{"formula": "the reaction MoO2(acac)2(g) + 4 HCHO(g) → Mo(s) + 2 C2H2(g) + 10 CO(g) + 9 H2(g)", "case": "acac: acetylacetonate", "xc": "CCSD(T) with measured sublimation enthalpies", "reaction enthalpy at 298 K [eV]": 10.25}